DFT results

Task: estimate the Boltzmann equation in r2SCAN result for monoclinic Hf3SnO8 (P2).
Answer: proportion of the phonon thermal conductivity due to interband tunnelling at 300 K in r2SCAN 2.68 %, ratio of maximum to minimum directional lattice thermal conductivity at 300 K from the Boltzmann transport equation with the r2SCAN functional 1.55, smallest eigenvalue of the κ_L tensor at 300 K (r2SCAN-BTE) 8.49 W/(m K), average frequency-normalised phonon broadening at 300 K at the r2SCAN level 1.3 % and average lattice thermal conductivity at 300 K from the Boltzmann transport equation with r2SCAN 11.41 W/(m K)

Task: estimate the Boltzmann equation in r2SCAN result for monoclinic lanthanum niobate.
Answer: proportion of the phonon thermal conductivity due to interband tunnelling at 300 K in r2SCAN 15.6 %, ratio of maximum to minimum directional lattice thermal conductivity at 300 K from the Boltzmann transport equation with the r2SCAN functional 1.46, smallest eigenvalue of the κ_L tensor at 300 K (r2SCAN-BTE) 2.34 W/(m K), average frequency-normalised phonon broadening at 300 K at the r2SCAN level 3.3 % and average lattice thermal conductivity at 300 K from the Boltzmann transport equation with r2SCAN 2.84 W/(m K)